First-principles data

Crystal & Symmetry & System & Theory & Ionisation energy [eV] \\
\hline
(001) YFeF$_6$ surface & Fm$\bar{3}$m & 12.3 Å slab & PBEsol & 7.1 \\